Q: What does PBEsol give for TiPt2Cu in I4/mmm, #139 (remark: without LO-TO splitting)?
A: The highest-frequency Γ mode without LO–TO splitting is 242 cm^-1.

Task: estimate the PBEsol result for Sr2Mg2Ag4Al3In in Cm.
Answer: cell volume per atom 22 Å^3/atom

Task: estimate the N12 result for Li3Ag2HgAt6 in P31m, #157.
Answer: cell volume per atom 39 Å^3/atom

Q: What does PBEsol give for CuPtSb in F-43m, #216?
A: The cell volume per atom is 19 Å^3/atom.